monoclinic NaAlHfSe4 (space group C2/m) by r2SCAN => mass that the first step gives off as Se 31.8 %
rhombohedral ordered MgAl2Se3.5S0.5 (space group R3m) by r2SCAN => mass that the first step gives off as Se 32.0 %